First-principles data

formula  space group  method  low-frequency dielectric constant
ordered W0.5Mo0.5O3  P-1, triclinic  r2SCAN+U  100